Computed values

isolated neutral N–Cr diatomic system, lowest electronic state found, head-on collision, by centre-of-mass energy / scalar-relativistic ωB97M-V (remark: not checked against measurements) / distance of closest approach (at 1 eV): 1.209 Å / distance of closest approach (at 3 eV): 1.160 Å / distance of closest approach (at 10 eV): 1.051 Å / distance of closest approach (at 30 eV): 0.900 Å / distance of closest approach (at 100 eV): 0.713 Å / distance of closest approach (at 300 eV): 0.540 Å